O vacancy with 2 La in place of Zr and Hf beside it near the interface of orthorhombic Hf0.5Zr0.5O2(100) on amorphous SiO2, 0.7 Å into the orthorhombic Hf0.5Zr0.5O2 from interface 1
functional: DFT-r2SCAN
remark: one site in one model; shallow levels aren't counted
stable charge across the gap of orthorhombic Hf0.5Zr0.5O2: 0.00 e